cubic ordered Cs0.75Rb0.25Br (Pm-3m, No. 221) | DFT-PBEsol | B_0: 13 GPa
AuCu3-type Ga3Sc | PET-OMAD-S (machine-learned potential) (remark: without LO-TO splitting) | top zone-centre optical mode: 246 cm^-1
hexagonal intermetallic IrCu (P-6m2, No. 187) | PBEsol+SOC | volume: 13.1 Å³ per atom
trigonal MgGeN2 (P3m1, No. 156), biaxial ε_∥ = +3%, (0001) plane | DFT-r2SCAN | volume: 12.5 Å³ per atom
C14 Os2Zr | DFT-PBE | electronic density of states near the Fermi level (within about 0.4 eV): 0.888 states/eV per atom
gamma-TiAl (P4/mmm), +1.5% biaxial strain in the (001) plane | DFT-PBE | electronic density of states near the Fermi level (within about 0.2 eV): 0.901 states/eV per atom | Fermi velocity averaged over the Fermi surface: 3.688 10⁵ m/s
tetragonal ScYN2 (scandium yttrium nitride) (P4/nmm, No. 129) | MACE-MPA-0 (machine-learned potential) | ΔE_f: -1.79 eV atom⁻¹
CsCl-type RuZr, biaxial ε_∥ = +3%, (001) plane | DFT-PBEsol | electron-phonon resistivity at 300 K: 8.3 uOhm cm